DFT results

atomic H adsorbed on Ru(0001) precovered with 0.6 cymene per nm², 1.59 nm² cell, cymene: p-cymene by optB88-vdW//rev-vdW-DF2 (remark: the same calculation in rev-vdW-DF2 missed its lab check on clean surfaces; the clean surface's cell may differ in width) -> ΔE_ads relative to the clean surface (positive = weaker adsorption) 0.05 eV
CH2CHCH on O-precovered Mo(110) (9.1 O/nm²), supercell area of 1.75 nm² by rev-vdW-DF2 (remark: this method missed its lab check on clean surfaces; the clean surface's cell may differ in width) -> ΔE_ads relative to the clean surface (positive = weaker adsorption) 1.07 eV